formula  space group  case  functional  change of the net moment by a vacancy [μB]
Mg3BiSb  P3m1  neutral Mg vacancy  r²SCAN+rVV10  0.00
Zn2CoTeO6  C2/c  neutral O vacancy  r²SCAN+U  0.00
Gd4Al4O11  Pm, monoclinic  neutral O vacancy  DFT-r2SCAN  0.00
La2AlS  Cmcm, orthorhombic  neutral Al vacancy  DFT-r2SCAN  0.00
Cr2UO6  P-31m, trigonal  neutral O vacancy  r²SCAN+U  2
La2MoO5  P4/m, tetragonal  neutral La vacancy  DFT-r2SCAN  1
GaGeSe  R-3m, rhombohedral  neutral Se vacancy  r²SCAN+rVV10  0.00
ordered PbZr0.4Ti0.6O3  Pmm2, orthorhombic  neutral O vacancy  r²SCAN+U  0.00